Relaxed structures from a DFT study of Be on Ga's site next to Be on Ga's site in GaN (P63mc)

They can include metastable forms, forms that only their symmetry keeps from distorting, and reference structures, such as a clean host or a free molecule. Many lattices were held, and may come from another functional. Learned potentials proposed many of the starting structures, and made any amorphous part.

A supercell with the defect (2 Be, 34 Ga and 36 N atoms, charge -1, net moment 1 μB), relaxed in r2SCAN:
72
Lattice="-7.9599 2.7574 5.1846 7.9599 -2.7574 5.1846 4.7759 8.2721 5.1846" pbc="T T T"
N 0.003 1.834 1.957
Ga -1.597 0.925 2.595
Ga 1.59 0.907 2.595
N -3.197 3.696 4.549
N 0.004 3.681 4.531
N 3.18 3.681 4.507
N 6.381 -1.821 4.554
N -1.599 0.908 4.553
N 1.6 0.924 4.555
N 4.793 0.93 4.554
Ga 4.781 -0.91 5.191
Ga -3.19 1.843 5.182
Ga -0.005 1.842 5.187
Ga 6.425 1.834 5.178
Ga 3.196 1.856 5.189
Ga -1.587 4.597 5.189
Ga 1.598 4.592 5.189
Ga 4.763 4.587 5.19
Ga 3.172 7.36 5.188
N 4.767 -0.891 7.148
N -3.186 1.838 7.141
N 0.005 1.848 7.144
N 6.369 1.839 7.136
N 1.718 4.525 7.141
N -4.767 4.582 7.149
N -1.546 4.585 7.149
N 7.927 4.589 7.143
N 0.03 7.325 7.146
N 6.349 7.33 7.143
N 3.167 7.354 7.144
N 3.187 1.978 7.16
N 4.653 4.529 7.161
Be 3.178 3.685 7.372
Ga 7.986 0.937 7.739
Ga 9.537 3.645 7.737
Ga -4.804 6.454 7.73
Ga -1.584 0.924 7.78
Ga 1.627 0.971 7.768
Ga 4.751 0.978 7.77
Ga -3.159 3.681 7.782
Ga 0.096 3.689 7.825
Ga 6.305 3.677 7.768
Ga -1.581 6.43 7.78
Ga 1.624 6.351 7.826
Ga 4.739 6.387 7.767
Ga 7.955 6.424 7.777
Ga 0.011 9.177 7.779
N 1.595 0.913 9.726
N 6.341 3.683 9.732
N 9.546 3.671 9.713
N -1.602 6.439 9.735
N 4.774 6.441 9.725
N 7.963 6.433 9.737
N -3.191 9.19 9.738
N 0.003 9.173 9.735
N 0.099 3.739 9.772
N 1.581 6.32 9.775
N 3.044 3.757 10.007
Ga 0.027 1.892 10.364
Ga 3.16 1.858 10.371
Be 1.544 4.619 10.382
Ga 4.743 4.611 10.368
Ga 7.956 4.584 10.371
Ga 0.024 7.308 10.365
Ga 3.142 7.308 10.363
Ga 6.364 7.354 10.372
Ga -1.592 10.103 10.369
N 1.589 4.596 12.22
N 4.79 4.604 12.33
N 3.179 7.355 12.326
N 6.382 7.372 12.33
Ga 4.779 6.448 12.965

A supercell with the defect (2 Be, 34 Ga and 36 N atoms, charge -1, net moment 1 μB), relaxed in HSE06:
72
Lattice="-7.9599 2.7574 5.1846 7.9599 -2.7574 5.1846 4.7759 8.2721 5.1846" pbc="T T T"
N 0.002 1.834 1.958
Ga -1.597 0.925 2.594
Ga 1.587 0.907 2.595
N -3.197 3.696 4.549
N 0.001 3.68 4.532
N 3.179 3.681 4.507
N 6.381 -1.821 4.555
N -1.599 0.908 4.553
N 1.598 0.923 4.555
N 4.794 0.929 4.554
Ga 4.782 -0.91 5.191
Ga -3.19 1.841 5.18
Ga -0.005 1.842 5.188
Ga 6.425 1.835 5.177
Ga 3.196 1.855 5.181
Ga -1.588 4.596 5.189
Ga 1.595 4.593 5.184
Ga 4.764 4.587 5.182
Ga 3.172 7.36 5.188
N 4.767 -0.892 7.148
N -3.186 1.837 7.141
N 0.004 1.848 7.145
N 6.368 1.839 7.137
N 1.714 4.528 7.134
N -1.548 4.586 7.15
N 7.927 4.59 7.144
N 0.028 7.326 7.147
N 6.349 7.33 7.143
N 3.168 7.354 7.145
N 3.187 1.972 7.152
N 4.657 4.532 7.153
N -4.768 4.58 7.153
Be 3.178 3.684 7.339
Ga 7.984 0.937 7.74
Ga 9.536 3.647 7.738
Ga -4.805 6.454 7.729
Ga -1.584 0.924 7.779
Ga 1.626 0.971 7.767
Ga 4.751 0.978 7.768
Ga -3.158 3.68 7.782
Ga 0.097 3.689 7.825
Ga 6.304 3.676 7.766
Ga 1.625 6.35 7.825
Ga -1.58 6.43 7.781
Ga 4.738 6.386 7.765
Ga 7.954 6.424 7.776
Ga 0.011 9.178 7.778
N 1.597 0.913 9.727
N 6.341 3.684 9.732
N 9.546 3.673 9.714
N -1.601 6.438 9.735
N 4.775 6.44 9.726
N 7.963 6.434 9.738
N -3.191 9.192 9.739
N 0.003 9.174 9.735
N 0.097 3.737 9.772
N 1.582 6.324 9.774
N 3.048 3.755 10.037
Ga 3.16 1.848 10.379
Ga 0.028 1.892 10.364
Be 1.538 4.623 10.397
Ga 4.752 4.616 10.377
Ga 7.957 4.585 10.37
Ga 0.024 7.308 10.365
Ga 3.143 7.307 10.364
Ga 6.365 7.354 10.372
Ga -1.592 10.103 10.368
N 1.585 4.599 12.228
N 4.791 4.605 12.335
N 3.179 7.356 12.327
N 6.382 7.372 12.33
Ga 4.779 6.449 12.965

A supercell with the defect (2 Be, 34 Ga and 36 N atoms, charge -1, net moment 1 μB), relaxed in PBEsol:
72
Lattice="-7.9599 2.7574 5.1846 7.9599 -2.7574 5.1846 4.7759 8.2721 5.1846" pbc="T T T"
N 0.005 1.836 1.96
Ga -1.595 0.925 2.594
Ga 1.602 0.916 2.589
N 0.015 3.683 4.536
N 3.181 3.682 4.513
N 6.382 -1.821 4.554
N -1.597 0.909 4.554
N 1.612 0.928 4.557
N 4.789 0.938 4.556
N -3.191 3.694 4.554
Ga 4.781 -0.906 5.189
Ga -3.191 1.848 5.182
Ga 0.001 1.839 5.183
Ga 6.428 1.835 5.175
Ga 3.197 1.872 5.23
Ga -1.586 4.596 5.184
Ga 1.612 4.584 5.221
Ga 4.75 4.579 5.23
Ga 3.176 7.357 5.185
N 4.771 -0.896 7.147
N -3.186 1.84 7.144
N 0.005 1.846 7.144
N 6.374 1.838 7.138
N -4.768 4.597 7.12
N 7.937 4.584 7.144
N 0.022 7.329 7.15
N 6.356 7.337 7.145
N 3.169 7.354 7.145
N 3.186 1.966 7.188
N 1.704 4.533 7.166
N 4.662 4.536 7.19
N -1.554 4.585 7.151
Ga 7.994 0.941 7.734
Ga 9.541 3.635 7.734
Ga -4.801 6.45 7.725
Ga -1.584 0.924 7.778
Ga 1.628 0.962 7.772
Ga 4.75 0.973 7.774
Ga -3.173 3.689 7.775
Ga 0.086 3.691 7.818
Be 3.158 3.696 7.762
Ga 6.308 3.681 7.772
Ga -1.595 6.435 7.772
Ga 1.618 6.357 7.82
Ga 4.748 6.39 7.771
Ga 7.957 6.422 7.776
Ga 0.01 9.18 7.78
N 1.597 0.912 9.732
N 3.07 3.744 9.683
N 6.346 3.683 9.738
N 9.549 3.663 9.72
N -1.609 6.442 9.737
N 4.776 6.442 9.731
N 7.966 6.432 9.737
N -3.188 9.181 9.741
N 0.007 9.17 9.737
N 0.106 3.736 9.774
N 1.588 6.316 9.775
Ga 3.161 1.925 10.315
Be 1.605 4.585 10.289
Ga 4.684 4.578 10.314
Ga 0.031 1.887 10.362
Ga 7.952 4.583 10.37
Ga 0.025 7.302 10.362
Ga 3.147 7.308 10.362
Ga 6.364 7.351 10.372
Ga -1.588 10.104 10.369
N 1.601 4.589 12.211
N 4.776 4.595 12.303
N 3.179 7.353 12.33
N 6.377 7.363 12.332
Ga 4.777 6.433 12.959

A supercell with the defect (2 Be, 34 Ga and 36 N atoms, charge -1, net moment 1 μB), relaxed in RPBE:
72
Lattice="-7.9599 2.7574 5.1846 7.9599 -2.7574 5.1846 4.7759 8.2721 5.1846" pbc="T T T"
N 0.006 1.835 1.962
Ga -1.596 0.926 2.595
Ga 1.605 0.915 2.589
N 0.017 3.684 4.533
N 3.18 3.682 4.507
N 6.384 -1.818 4.556
N -1.598 0.907 4.556
N 1.615 0.928 4.558
N 4.791 0.94 4.557
N -3.192 3.696 4.555
Ga 4.781 -0.904 5.189
Ga -3.192 1.849 5.183
Ga 0.001 1.839 5.182
Ga 6.432 1.835 5.174
Ga 3.199 1.876 5.234
Ga -1.584 4.596 5.185
Ga 1.613 4.584 5.223
Ga 4.746 4.578 5.235
Ga 3.174 7.358 5.184
N 4.769 -0.892 7.148
N -3.187 1.841 7.145
N 0.005 1.847 7.144
N 6.375 1.837 7.138
N -4.766 4.597 7.116
N 7.933 4.582 7.145
N 6.354 7.335 7.146
N 3.166 7.355 7.146
N 3.186 1.984 7.196
N 1.718 4.525 7.169
N 4.647 4.528 7.198
N -1.548 4.583 7.153
N 0.026 7.325 7.151
Ga 7.999 0.942 7.73
Ga 9.54 3.63 7.73
Ga -4.803 6.452 7.72
Ga -1.584 0.925 7.779
Ga 1.631 0.965 7.772
Ga 4.748 0.977 7.774
Ga -3.171 3.69 7.775
Ga 0.093 3.691 7.822
Be 3.157 3.696 7.769
Ga 6.302 3.681 7.772
Ga -1.596 6.435 7.772
Ga 1.62 6.351 7.824
Ga 4.745 6.388 7.771
Ga 7.957 6.421 7.777
Ga 0.011 9.178 7.78
N 1.598 0.909 9.732
N 6.342 3.683 9.739
N 9.548 3.661 9.716
N 3.057 3.751 9.667
N -1.612 6.444 9.737
N 4.776 6.444 9.732
N 7.967 6.431 9.739
N -3.189 9.179 9.743
N 0.008 9.166 9.738
N 0.119 3.743 9.779
N 1.587 6.301 9.781
Ga 3.159 1.932 10.31
Be 1.604 4.585 10.291
Ga 4.676 4.577 10.308
Ga 0.034 1.89 10.363
Ga 7.952 4.581 10.371
Ga 0.026 7.298 10.362
Ga 3.144 7.306 10.362
Ga 6.365 7.351 10.373
Ga -1.588 10.102 10.369
N 1.603 4.588 12.185
N 4.777 4.596 12.298
N 3.178 7.354 12.331
N 6.378 7.365 12.334
Ga 4.777 6.432 12.959
